Simulation summary

Crystal  Space group  Method  Result
orthorhombic WLiNaS4  Cmcm, orthorhombic  r2SCAN+rVV10  atomization energy per atom with SOC 4.23 eV per atom
CaPuBr6  R-3  r2SCAN+rVV10  n-type DOS effective mass 6.6 mₑ; conduction-band effective DOS at 300 K 4.2e+20 cm^-3; splitting between the lowest CB and the next like-spin CB 0.22 eV; exchange splitting between the conduction band minima of the two spin channels 1.20 eV; hole mass 2.3 mₑ; effective hole mass for density of states calculations 1.8 mₑ
triclinic C13H22SSi2  P-1, triclinic  r2SCAN+rVV10  energy separation between the two highest valence bands 0.20 eV
tetragonal Bi2PrO4Cl  P4/mmm, tetragonal  r2SCAN  B/G ratio 2.17; speed of longitudinal sound waves 3.87 km/s; shear wave velocity 2.07 km/s; Debye-averaged speed of sound 2.31 km/s; T_D 264 K; minimum phonon thermal conductivity 0.66 W/(m K)
ScRhCuSn  F-43m  r2SCAN  minimum Cu–Sn interatomic distance 2.77 Å; minimum Rh–Sn interatomic distance 2.77 Å; minimum Sc–Rh interatomic distance 2.77 Å
triclinic C7H14NNaO9P2  P-1, triclinic  r2SCAN+rVV10 shifted to the HSE06 gap  direct absorption edge (α = 1 μm⁻¹) 4.57 eV; calculated absorption onset relative to the band gap 0.03 eV; direct absorption edge (α = 10 μm⁻¹) 4.57 eV; α_direct at λ = 589 nm 0.00 per μm; ideal solar conversion efficiency of a 0.5 micron thick PV cell without phonon-assisted absorption 0.0 %
cubic Cr4CdCuSe8  F-43m, cubic  r2SCAN  μ_0M 0.44 T; electron spin polarisation at ε_F 65 %
tetragonal ZnZr2  I4/mcm, tetragonal  r2SCAN  spectral width of the hyperbolic regime 0.00 eV; avg. Im ε_inter for λ from 800 to 2500 nm 54
tetragonal Ru2LaAs2  I4/mmm, tetragonal  r2SCAN  interband ε_2 at 0.5 eV 18; interband ε_2 at 0.75 eV 17; interband ε_2 at 1 eV 15; interband ε_2 at 1.25 eV 13; interband ε_2 at 1.5 eV 15; interband ε_2 at 2 eV 15
orthorhombic Ni3Ge2  Cmcm, orthorhombic  r2SCAN  44 component of the elastic stiffness tensor in Voigt notation 96.9 GPa; 55 component of the elastic stiffness tensor in Voigt notation 97.0 GPa; 66 component of the elastic stiffness tensor in Voigt notation 61.1 GPa
cubic V2AlTe4  Fd-3m, cubic  r2SCAN+rVV10  centre of gravity of the occupied Te 5p states with respect to the Fermi energy -2.80 eV
orthorhombic GaRh6Cr5  Immm, orthorhombic  r2SCAN  DOS at the Fermi level 0.77 per eV per atom
rhombohedral SnTl3Na3O8  R-3m, rhombohedral  HSE06  calculated bandgap 2.16 eV
rhombohedral In2Ag2Mg2La  R-3m, rhombohedral  r2SCAN  bare conduction-electron plasma energy E_p 4.73 eV; lowest principal unscreened plasma frequency 3.92 eV; ħω of the lowest plasmon 11.13 eV; fraction of incident sunlight absorbed by an opaque specimen 41 %; daylight transmission at 10 nm thickness 27 %; spectral width of the hyperbolic regime 0.00 eV
monoclinic ThAsO4F  C2/m, monoclinic  r2SCAN  6d orbital population per Th atom (occupied states) 1.3; occupied Th 6d band center relative to the valence band maximum -3.22 eV; 5f orbital population per Th atom (occupied states) 0.6; occupied Th 5f band center relative to the valence band maximum -2.15 eV; 4s orbital population per As atom (occupied states) 0.5; occupied As 4s band center relative to the valence band maximum -7.88 eV
orthorhombic Rh4YGe2  Pnma, orthorhombic  r2SCAN  4p orbital population per Ge atom (occupied states) 2.7; centre of gravity of the occupied Ge 4p states with respect to the Fermi energy -4.22 eV